Relaxed structures from a DFT study of CH3CH(CH3)OH adsorbed on Ru(0001) precovered with 1.3 dmpd per nm²

They can include metastable forms and reference structures, such as a clean host or a free molecule. Learned potentials proposed many of the starting structures, and made any amorphous part.

A slab (C17H30ORu100), relaxed in rev-vdW-DF2 with the first 50 atoms held:
148
Lattice="13.5531 0 0 -6.7765 11.7373 0 0 0 25" pbc="T T F"
Ru 0 1.565 6
Ru 2.711 1.565 6
Ru 5.421 1.565 6
Ru 8.132 1.565 6
Ru 10.842 1.565 6
Ru -1.355 3.912 6
Ru 1.355 3.912 6
Ru 4.066 3.912 6
Ru 6.777 3.912 6
Ru 9.487 3.912 6
Ru -2.711 6.26 6
Ru 0 6.26 6
Ru 2.711 6.26 6
Ru 5.421 6.26 6
Ru 8.132 6.26 6
Ru -4.066 8.607 6
Ru -1.355 8.607 6
Ru 1.355 8.607 6
Ru 4.066 8.607 6
Ru 6.776 8.607 6
Ru -5.421 10.955 6
Ru -2.711 10.955 6
Ru 0 10.955 6
Ru 2.711 10.955 6
Ru 5.421 10.955 6
Ru 1.355 0.782 8.138
Ru 4.066 0.782 8.138
Ru 6.777 0.782 8.138
Ru 9.487 0.782 8.138
Ru 12.198 0.782 8.138
Ru 0 3.13 8.138
Ru 2.711 3.13 8.138
Ru 5.421 3.13 8.138
Ru 8.132 3.13 8.138
Ru 10.843 3.13 8.138
Ru -1.355 5.477 8.138
Ru 1.355 5.477 8.138
Ru 4.066 5.477 8.138
Ru 6.777 5.477 8.138
Ru 9.487 5.477 8.138
Ru -2.711 7.825 8.138
Ru 0 7.825 8.138
Ru 2.711 7.825 8.138
Ru 5.421 7.825 8.138
Ru 8.132 7.825 8.138
Ru -4.066 10.172 8.138
Ru -1.355 10.172 8.138
Ru 1.355 10.172 8.138
Ru 4.066 10.172 8.138
Ru 6.777 10.172 8.138
Ru 5.415 1.576 10.232
Ru 2.702 6.259 10.222
Ru -1.359 8.601 10.245
Ru 6.774 8.61 10.247
Ru 0.001 1.565 10.265
Ru 2.7 1.563 10.28
Ru 8.132 1.561 10.267
Ru 10.844 1.568 10.281
Ru -1.356 3.906 10.277
Ru 1.355 3.922 10.273
Ru 4.071 3.919 10.277
Ru 6.774 3.909 10.273
Ru 9.49 3.914 10.274
Ru 0.001 6.246 10.296
Ru -2.708 6.257 10.281
Ru 5.414 6.261 10.265
Ru 8.131 6.258 10.287
Ru -4.056 8.603 10.28
Ru 1.351 8.615 10.291
Ru 4.079 8.6 10.278
Ru -5.42 10.953 10.275
Ru -2.7 10.952 10.281
Ru 0.002 10.963 10.263
Ru 2.716 10.953 10.275
Ru 5.427 10.953 10.276
Ru 1.357 0.78 12.335
Ru 4.04 0.789 12.347
Ru 9.523 0.786 12.328
Ru 12.204 0.78 12.33
Ru 0.029 3.104 12.327
Ru 2.686 3.116 12.323
Ru 5.44 3.128 12.338
Ru 8.159 3.146 12.328
Ru 10.826 3.109 12.334
Ru 6.806 5.432 12.347
Ru 9.47 5.478 12.329
Ru -2.746 7.806 12.35
Ru 0.013 7.804 12.344
Ru 2.705 7.842 12.338
Ru -4.071 10.207 12.32
Ru 1.405 10.174 12.345
Ru 4.037 10.202 12.331
Ru 6.802 0.8 12.416
Ru -1.359 5.427 12.376
Ru 4.064 5.445 12.428
Ru 1.36 5.455 12.35
Ru 8.173 7.826 12.361
Ru 6.789 10.211 12.363
Ru 5.442 7.862 12.477
Ru -1.37 10.138 12.47
C 5.51 1.318 14.144
C 2.937 6.345 14.122
C -1.297 8.575 14.07
C 6.818 8.596 14.092
H 4.476 0.862 14.29
H 2.816 7.475 14.264
H -0.31 8.027 14.298
H 7.769 8.002 14.336
C 5.441 6.571 14.373
H -2.133 7.921 14.432
H 6.969 9.653 14.446
C -0.205 10.772 14.352
C 6.654 0.49 14.526
C 4.218 5.776 14.542
H 6.379 5.975 14.518
H 0.783 10.253 14.484
H 5.506 2.333 14.582
H -0.309 4.804 14.611
H 2.045 5.853 14.565
C 5.57 7.999 14.588
C -1.377 9.948 14.584
O -1.102 5.376 14.743
H 10.692 3.192 14.815
H 9.802 5.598 15.043
H 4.608 9.837 15.198
H -3.438 9.876 15.23
H 8.68 0.546 15.281
H 7.859 2.125 15.272
H 3.449 3.906 15.327
C 7.711 1.047 15.447
H -1.273 2.772 15.518
H 5.209 4.142 15.543
C 4.232 4.649 15.543
C 4.733 8.8 15.552
C -2.468 10.273 15.573
C 11.364 3.359 15.681
H 3.738 8.372 15.719
H -2.584 11.347 15.755
C -1.895 4.838 15.854
C -3.152 5.676 15.968
H -2.916 6.736 16.143
H 7.423 0.897 16.505
H 5.248 8.835 16.53
H -2.228 9.797 16.543
H 10.854 2.969 16.576
H 4.067 5.044 16.564
H -1.271 4.986 16.756
H 9.788 5.314 16.807

A slab (C17H30ORu100), relaxed in rev-vdW-DF2 with the first 50 atoms held:
148
Lattice="13.5531 0 0 -6.7765 11.7373 0 0 0 25" pbc="T T F"
Ru 0 1.565 6
Ru 2.711 1.565 6
Ru 5.421 1.565 6
Ru 8.132 1.565 6
Ru 10.842 1.565 6
Ru -1.355 3.912 6
Ru 1.355 3.912 6
Ru 4.066 3.912 6
Ru 6.777 3.912 6
Ru 9.487 3.912 6
Ru -2.711 6.26 6
Ru 0 6.26 6
Ru 2.711 6.26 6
Ru 5.421 6.26 6
Ru 8.132 6.26 6
Ru -4.066 8.607 6
Ru -1.355 8.607 6
Ru 1.355 8.607 6
Ru 4.066 8.607 6
Ru 6.776 8.607 6
Ru -5.421 10.955 6
Ru -2.711 10.955 6
Ru 0 10.955 6
Ru 2.711 10.955 6
Ru 5.421 10.955 6
Ru 1.355 0.782 8.138
Ru 4.066 0.782 8.138
Ru 6.777 0.782 8.138
Ru 9.487 0.782 8.138
Ru 12.198 0.782 8.138
Ru 0 3.13 8.138
Ru 2.711 3.13 8.138
Ru 5.421 3.13 8.138
Ru 8.132 3.13 8.138
Ru 10.843 3.13 8.138
Ru -1.355 5.477 8.138
Ru 1.355 5.477 8.138
Ru 4.066 5.477 8.138
Ru 6.777 5.477 8.138
Ru 9.487 5.477 8.138
Ru -2.711 7.825 8.138
Ru 0 7.825 8.138
Ru 2.711 7.825 8.138
Ru 5.421 7.825 8.138
Ru 8.132 7.825 8.138
Ru -4.066 10.172 8.138
Ru -1.355 10.172 8.138
Ru 1.355 10.172 8.138
Ru 4.066 10.172 8.138
Ru 6.777 10.172 8.138
Ru 9.492 3.919 10.226
Ru 2.717 10.952 10.245
Ru -0.005 1.556 10.275
Ru 2.711 1.561 10.27
Ru 5.411 1.567 10.267
Ru 8.137 1.574 10.264
Ru 10.832 1.556 10.274
Ru -1.347 3.919 10.278
Ru 1.351 3.914 10.266
Ru 4.057 3.914 10.28
Ru 6.779 3.902 10.274
Ru -2.715 6.26 10.29
Ru -0.003 6.263 10.274
Ru 2.717 6.253 10.253
Ru 5.417 6.259 10.29
Ru 8.137 6.255 10.27
Ru -4.066 8.607 10.28
Ru -1.359 8.607 10.278
Ru 1.354 8.604 10.275
Ru 4.074 8.608 10.278
Ru 6.779 8.603 10.273
Ru -5.416 10.948 10.286
Ru 5.416 10.946 10.275
Ru -2.71 10.951 10.274
Ru -0.001 10.954 10.283
Ru 4.104 0.758 12.336
Ru 6.727 0.787 12.342
Ru 12.217 0.764 12.323
Ru -0.035 3.097 12.342
Ru 5.42 3.121 12.325
Ru 10.869 3.128 12.339
Ru -1.373 5.468 12.32
Ru 4.119 5.473 12.35
Ru 6.748 5.482 12.332
Ru 2.716 7.81 12.344
Ru 5.442 7.826 12.34
Ru 8.107 7.817 12.33
Ru 0.01 7.855 12.346
Ru -4.07 10.178 12.337
Ru -1.347 10.185 12.325
Ru 6.778 10.168 12.338
Ru 1.348 0.741 12.353
Ru 2.711 3.09 12.42
Ru 8.115 3.146 12.431
Ru 1.306 5.498 12.447
Ru 9.47 5.487 12.355
Ru -2.714 7.827 12.371
Ru 4.105 10.134 12.362
Ru 1.336 10.167 12.353
Ru 9.519 0.746 12.473
C 1.39 2.503 14.144
C 9.465 3.692 14.114
C 1.419 7.019 14.131
C 2.678 10.929 14.096
H 0.354 2.954 14.287
H 10.51 3.24 14.256
H 1.679 10.419 14.334
C 8.409 1.408 14.378
C 2.459 4.785 14.374
H 2.428 7.499 14.36
H 7.423 0.902 14.531
C 8.341 2.864 14.547
C 2.522 3.333 14.545
H 3.442 5.295 14.531
H -3.775 7.266 14.534
H 0.611 7.677 14.528
H 3.509 10.263 14.454
C 9.577 0.572 14.583
H 1.382 1.485 14.585
H 9.481 4.712 14.556
C 1.29 5.62 14.565
O -2.911 7.72 14.7
H -3.653 9.67 14.793
H -1.193 9.672 15.061
H 11.653 0.467 15.173
H -0.781 5.764 15.172
H 3.779 1.717 15.252
H 7.112 4.472 15.322
H 4.487 3.348 15.409
C 10.701 0.893 15.534
C 3.554 2.771 15.483
H 6.416 2.838 15.499
C 7.349 3.418 15.534
C 0.161 5.303 15.516
C -3.177 8.93 15.478
H 10.841 1.969 15.69
H -0.009 4.229 15.653
C -1.837 9.463 15.933
H 8.46 8.226 16.203
H 10.481 0.441 16.519
H 3.197 2.835 16.529
H 0.4 5.728 16.509
H -1.973 10.404 16.488
H 7.752 3.347 16.562
C -4.137 8.599 16.605
H -1.327 8.734 16.584
H -4.351 9.502 17.195
H -3.708 7.837 17.273

A slab (C17H30ORu100), relaxed in rev-vdW-DF2 with the first 50 atoms held:
148
Lattice="13.5531 0 0 -6.7765 11.7373 0 0 0 25" pbc="T T F"
Ru 0 1.565 6
Ru 2.711 1.565 6
Ru 5.421 1.565 6
Ru 8.132 1.565 6
Ru 10.842 1.565 6
Ru -1.355 3.912 6
Ru 1.355 3.912 6
Ru 4.066 3.912 6
Ru 6.777 3.912 6
Ru 9.487 3.912 6
Ru -2.711 6.26 6
Ru 0 6.26 6
Ru 2.711 6.26 6
Ru 5.421 6.26 6
Ru 8.132 6.26 6
Ru -4.066 8.607 6
Ru -1.355 8.607 6
Ru 1.355 8.607 6
Ru 4.066 8.607 6
Ru 6.776 8.607 6
Ru -5.421 10.955 6
Ru -2.711 10.955 6
Ru 0 10.955 6
Ru 2.711 10.955 6
Ru 5.421 10.955 6
Ru 1.355 0.782 8.138
Ru 4.066 0.782 8.138
Ru 6.777 0.782 8.138
Ru 9.487 0.782 8.138
Ru 12.198 0.782 8.138
Ru 0 3.13 8.138
Ru 2.711 3.13 8.138
Ru 5.421 3.13 8.138
Ru 8.132 3.13 8.138
Ru 10.843 3.13 8.138
Ru -1.355 5.477 8.138
Ru 1.355 5.477 8.138
Ru 4.066 5.477 8.138
Ru 6.777 5.477 8.138
Ru 9.487 5.477 8.138
Ru -2.711 7.825 8.138
Ru 0 7.825 8.138
Ru 2.711 7.825 8.138
Ru 5.421 7.825 8.138
Ru 8.132 7.825 8.138
Ru -4.066 10.172 8.138
Ru -1.355 10.172 8.138
Ru 1.355 10.172 8.138
Ru 4.066 10.172 8.138
Ru 6.777 10.172 8.138
Ru 1.36 3.905 10.227
Ru -2.712 6.257 10.248
Ru 4.057 8.598 10.232
Ru -0.008 1.555 10.29
Ru 2.72 1.574 10.273
Ru 5.423 1.567 10.275
Ru 8.127 1.567 10.272
Ru 10.842 1.572 10.277
Ru -1.354 3.927 10.281
Ru 4.06 3.913 10.282
Ru 6.778 3.916 10.273
Ru 9.486 3.917 10.28
Ru 5.426 6.25 10.276
Ru 0.006 6.252 10.265
Ru 2.705 6.259 10.281
Ru 8.129 6.261 10.278
Ru -4.067 8.618 10.28
Ru -1.355 8.602 10.28
Ru 1.357 8.607 10.272
Ru 6.775 8.621 10.281
Ru -5.412 10.953 10.25
Ru -2.707 10.959 10.271
Ru -0.001 10.957 10.276
Ru 2.713 10.955 10.27
Ru 5.413 10.952 10.265
Ru 4.095 0.79 12.321
Ru 6.784 0.752 12.329
Ru 9.459 0.808 12.329
Ru 12.17 0.819 12.347
Ru -0.005 3.111 12.338
Ru 2.724 3.115 12.34
Ru 8.153 3.127 12.329
Ru 10.834 3.086 12.334
Ru 4.081 5.482 12.317
Ru 6.789 5.502 12.325
Ru 2.704 7.837 12.336
Ru 5.429 7.797 12.348
Ru 8.108 7.802 12.32
Ru 0.024 7.866 12.346
Ru -1.351 10.172 12.334
Ru 1.324 10.189 12.328
Ru 1.387 0.793 12.357
Ru 5.429 3.145 12.376
Ru 1.389 5.485 12.43
Ru 9.451 5.471 12.367
Ru -2.73 7.854 12.36
Ru -4.013 10.166 12.365
Ru 4.038 10.182 12.419
Ru -1.39 5.475 12.474
Ru 6.818 10.173 12.464
C 1.194 4.06 14.123
C -2.714 6.293 14.098
C 4.235 8.814 14.149
C -5.409 11.009 14.086
H 1.34 0.401 14.315
H 0.284 3.38 14.265
H -2.672 7.409 14.349
H 5.145 8.144 14.29
H 9.846 5.894 14.45
C -0.272 6.106 14.382
C 5.692 10.866 14.351
H 12.432 0.244 14.484
C 1.031 5.45 14.547
H -0.228 7.215 14.531
C 4.387 10.218 14.529
H -4.43 10.612 14.465
H 5.428 1.929 14.582
H 2.076 3.541 14.557
C -1.574 5.502 14.585
H 3.358 8.307 14.589
C 6.987 10.254 14.582
O 5.465 2.91 14.69
H 7.531 3.211 14.734
H 6.316 5.35 15.079
H 10.859 3.749 15.176
H 8.046 8.475 15.204
H 10.117 0.214 15.285
H 3.041 5.731 15.314
H 2.373 10.458 15.286
C 6.671 3.251 15.444
C -1.854 4.368 15.538
C 2.005 6.034 15.539
H 1.95 7.134 15.536
C 3.384 10.862 15.453
C 7.241 9.139 15.564
H -0.99 3.713 15.697
H 6.354 8.526 15.764
C 6.494 4.672 15.932
H 7.022 1.221 16.114
C 6.889 2.228 16.542
H -2.138 4.788 16.521
H 7.404 5.009 16.452
H 7.566 9.575 16.527
H 3.665 10.688 16.51
H 5.639 4.744 16.623
H 1.758 5.694 16.562
H 7.798 2.475 17.11
H 6.036 2.211 17.238

A slab (C17H30ORu100), relaxed in rev-vdW-DF2 with the first 50 atoms held:
148
Lattice="13.5531 0 0 -6.7765 11.7373 0 0 0 25" pbc="T T F"
Ru 0 1.565 6
Ru 2.711 1.565 6
Ru 5.421 1.565 6
Ru 8.132 1.565 6
Ru 10.842 1.565 6
Ru -1.355 3.912 6
Ru 1.355 3.912 6
Ru 4.066 3.912 6
Ru 6.777 3.912 6
Ru 9.487 3.912 6
Ru -2.711 6.26 6
Ru 0 6.26 6
Ru 2.711 6.26 6
Ru 5.421 6.26 6
Ru 8.132 6.26 6
Ru -4.066 8.607 6
Ru -1.355 8.607 6
Ru 1.355 8.607 6
Ru 4.066 8.607 6
Ru 6.776 8.607 6
Ru -5.421 10.955 6
Ru -2.711 10.955 6
Ru 0 10.955 6
Ru 2.711 10.955 6
Ru 5.421 10.955 6
Ru 1.355 0.782 8.138
Ru 4.066 0.782 8.138
Ru 6.777 0.782 8.138
Ru 9.487 0.782 8.138
Ru 12.198 0.782 8.138
Ru 0 3.13 8.138
Ru 2.711 3.13 8.138
Ru 5.421 3.13 8.138
Ru 8.132 3.13 8.138
Ru 10.843 3.13 8.138
Ru -1.355 5.477 8.138
Ru 1.355 5.477 8.138
Ru 4.066 5.477 8.138
Ru 6.777 5.477 8.138
Ru 9.487 5.477 8.138
Ru -2.711 7.825 8.138
Ru 0 7.825 8.138
Ru 2.711 7.825 8.138
Ru 5.421 7.825 8.138
Ru 8.132 7.825 8.138
Ru -4.066 10.172 8.138
Ru -1.355 10.172 8.138
Ru 1.355 10.172 8.138
Ru 4.066 10.172 8.138
Ru 6.777 10.172 8.138
Ru 4.072 3.917 10.228
Ru -2.705 10.954 10.246
Ru -0.01 1.565 10.268
Ru 2.717 1.575 10.261
Ru 5.41 1.558 10.273
Ru 8.129 1.557 10.278
Ru 10.844 1.56 10.263
Ru -1.363 3.915 10.28
Ru 1.359 3.904 10.274
Ru 6.786 3.917 10.275
Ru 9.482 3.916 10.265
Ru -2.706 6.253 10.254
Ru -0.004 6.259 10.29
Ru 2.712 6.257 10.275
Ru 5.417 6.261 10.285
Ru 8.132 6.262 10.277
Ru -4.066 8.606 10.273
Ru -1.349 8.608 10.278
Ru 1.357 8.604 10.271
Ru 4.064 8.608 10.283
Ru 6.77 8.606 10.266
Ru -0.004 10.943 10.279
Ru 2.715 10.945 10.29
Ru 5.417 10.947 10.285
Ru -5.423 10.953 10.282
Ru 1.308 0.788 12.342
Ru 6.793 0.766 12.32
Ru 9.464 0.76 12.338
Ru 12.254 0.78 12.325
Ru -0.001 3.122 12.324
Ru 5.449 3.133 12.34
Ru 8.101 3.092 12.344
Ru 1.325 5.485 12.331
Ru 6.75 5.492 12.324
Ru -2.705 7.812 12.345
Ru 0.015 7.825 12.34
Ru 2.695 7.803 12.331
Ru 5.424 7.798 12.329
Ru 1.335 10.172 12.331
Ru 6.799 10.171 12.328
Ru 2.696 3.145 12.429
Ru 10.847 3.089 12.421
Ru -1.301 5.473 12.351
Ru 4.063 5.5 12.355
Ru 9.437 5.5 12.447
Ru 8.117 7.857 12.357
Ru -1.317 10.135 12.364
Ru -4.09 10.17 12.355
Ru 4.064 10.16 12.391
Ru 4.097 0.749 12.475
C 9.521 2.498 14.144
C 4.043 3.712 14.114
C -3.997 7.013 14.129
C -2.743 10.939 14.1
H 8.486 2.948 14.291
H 5.09 3.267 14.259
H -3.741 10.432 14.342
C 2.994 1.422 14.382
C 10.598 4.778 14.371
H -2.988 7.495 14.354
H 2.009 0.916 14.536
C 2.923 2.878 14.547
C 10.656 3.326 14.544
H -1.971 5.285 14.529
H 8.747 7.671 14.526
H -1.912 10.272 14.456
C 4.161 0.584 14.583
H 9.515 1.478 14.583
H 4.052 4.735 14.55
C 9.431 5.615 14.566
H 5.284 10.676 14.606
O 4.314 10.509 14.677
H 4.592 7.791 15.004
H 2.233 8.83 15.032
H 6.239 0.474 15.164
H 7.351 5.708 15.152
H 11.901 1.709 15.269
H 1.689 4.487 15.312
H -0.939 3.338 15.423
C 5.29 0.904 15.529
C 11.679 2.765 15.492
H 0.99 2.854 15.481
C 1.923 3.432 15.525
C 8.306 5.293 15.52
H 5.434 1.981 15.679
H 8.171 4.219 15.69
H 5.933 8.636 15.828
H 1.98 10.399 15.838
C 4.853 8.421 15.874
C 2.538 9.452 15.892
C 4.031 9.698 15.865
H 5.073 0.458 16.517
H 11.314 2.836 16.535
H 8.523 5.758 16.501
H 2.317 3.359 16.558
H 4.318 10.332 16.725
H 4.652 7.849 16.793
H 2.259 8.927 16.817
